Simulation summary

Crystal  Space group  Functional  Result
lithium lead thorium sulfide Li$_2$PbThS$_4$  P2/m  DFT-r2SCAN  electron effective mass for density of states calculations 1.5 m0; conduction band effective density of states N$_c$ at 300 K 4.4e+19 cm^-3; gap to the next-higher conduction band 0.43 eV; effective mass (holes) 0.86 m0; m$_{dh}$* 2.3 m0; effective DOS N$_v$ (T = 300 K) 8.6e+19 cm^-3
Rb$_5$SiAs$_3$  Pnma  r2SCAN+rVV10  energy spacing of the two uppermost valence bands 0.00 eV